compound & space group & case & functional & remark & result & experimental value \\
\hline
orthorhombic Mn$_6$Co$_5$Ga (010) surface & Cmmm & - & RPBE & - & adsorption energy of Cl by RPBE -1.475 eV & - \\
Ni(OH)F & R3m & - & r²SCAN+U+rVV10 & the magnetic order is undecided & net magnetic moment 0.00 μB per atom & - \\
monoclinic La$_2$Bi$_4$O$_9$ & C2 & - & r2SCAN meta-GGA & - & static dielectric constant 39.9 & - \\
triclinic Pd$_{13}$Al$_2$ & P-1 & - & DFT (PBEsol) & - & net magnetic moment 0.00 μB per atom & - \\
hexagonal Sc$_3$Tl & P6$_3$/mmc & - & r2SCAN meta-GGA & - & volume 23.1 Å³ per atom & - \\
K4CdCl6 & R-3c & - & r²SCAN+rVV10 & - & density 2.61 g/cm³; energy above competing phases -7 meV/atom; cohesive energy 3.25 eV/atom & density 2.655 g/cm³ (single crystal, 293 K, flotation) \\
tetragonal ZrMn$_3$Pd$_{12}$ & P4/mmm & - & r2SCAN meta-GGA & - & formation energy -0.49 eV per atom & - \\
orthorhombic Ag$_3$SbS$_4$ & Pmn2$_1$ & - & HSE06 hybrid DFT & - & volume 24.6 Å³ per atom & - \\
2H-InSe (0001) surface & P6$_3$/mmc & - & DFT-LDA & - & ionization potential 5.79 eV & - \\
Mg2CdTeSe2 & Cmc21 & - & evGW0 & - & theoretical band gap 3.60 eV & - \\
triclinic Na$_{12}$Co$_4$TaO$_4$(CO$_3$)$_4$(PO$_4$)$_3$ & P1 & - & r²SCAN+U & - & density 3.45 g/cm³; energy above competing phases 24 meV/atom & - \\
L12 MnNi$_3$ (111) surface & - & slab: large & RPBE & - & adsorption energy of H by RPBE -0.51 eV; adsorption energy of Cl by RPBE -1.16 eV; adsorption energy of H less that of Cl by RPBE 0.65 eV & - \\
Mn5Ni & Amm2 & - & r2SCAN meta-GGA & - & energy of the cheapest swap of two unlike atoms 0.16 eV & - \\
tetragonal Ba$_3$Y$_2$O$_6$ & I4/mmm & - & r2SCAN meta-GGA & - & shear modulus 37 GPa; Young's modulus 99 GPa & - \\
monoclinic MgZr$_5$N$_6$ & C2/m & - & r2SCAN meta-GGA & 100% if the elements aren't told apart & share of the equilibrium shape on its main form of face 66 % & - \\
orthorhombic LaY$_2$Ga$_4$ & Immm & - & r2SCAN meta-GGA & - & volume 23.9 Å³ per atom & - \\